Q: What does DFT-HSE06 give for rock-salt rubidium fluoride?
A: The calculated band gap is 7.64 eV.
In the lab, it shows a band gap of 10.4 eV.

Q: What does DFT-HSE06 give for CoFe3In3SnO12 (P6_3mc, No. 186)?
A: The calculated band gap is 2.73 eV.